Calculated properties

According to DFT-r2SCAN, AgGa4 [Cmcm] has an energy width ΔE of the hyperbolic window of 0.00 eV and a mean ε2 over 800–2500 nm (interband only, no Drude term) of 58.